Calculated properties

| crystal | symmetry | case | method | result |
|---|---|---|---|---|
| SrPt4P6 | #15 | substitutional arsenic on the phosphorus site (site 3 of 3), 1 in every 24 substituted | DSH | calculated widest gap in the density of states around E_F 0.627 eV; calculated energy gap between occupied and unoccupied states 0.627 eV |
| Ni7Au2 | #162 | substitutional copper on the nickel site (next to 6 Au and 6 Ni), 1 in every 21 substituted | PET-OMat-S (machine-learned potential) | substitution energy -0.12 eV |